Calculated properties

| compound | symmetry | case | theory | remark | result |
|---|---|---|---|---|---|
| Cu2Na2Rb2SbP | Pm | - | hybrid DFT (HSE06) | - | formation energy -0.38 eV per atom |
| CaSrBa2Te4 | P2/m | bromine substituting for tellurium (next to 3 Ba, 2 Ca and 1 Sr), on 1 of 16 sublattice sites | DFT (PBEsol) | - | substitution energy -0.29 eV |
| ZnCdSSe | R3m | neutral zinc vacancy (site 2 of 4), 48 atoms/cell | DFT (r2SCAN) | doubtful: the moment doesn't fit the electron count, so bands are partly filled on this k-mesh | net spin moment of the cell 1.538 μB; largest spin moment on one atom 0.320 μB |
| MnMoAs | - | thin film exposing the (110) face, about 8 Å thick, orientation given in the ordered crystal's axes, with titanium in place of the outermost manganese | DFT (PBEsol) | - | work function 3.61 eV |
| ZnBeS2 | Pmc21 | (010) slab, 12.5 Å thin film | hybrid DFT (HSE06) | - | computed smallest direct gap 4.257 eV |
| Zr3Pd2Al | P4/mmm | - | PET-MAD-S 1.6 (machine-learned potential) | doubtful: it relaxed to a cell whose proportions differ from the given one's by over 8% | lowest optical phonon at the zone centre (negative if imaginary) 75.35 cm⁻¹ |
| Zn7MgS4Se4 | P3m1 | iodine substituting for selenium (site 3 of 4), x_I = 25% | TASK | - | net spin moment of the cell 1 μB; largest spin moment on one atom 0.372 μB |
| ZnCd2MgTe2S2 | Cmm2 | - | hybrid DFT (HSE06) | - | formation energy -0.79 eV per atom |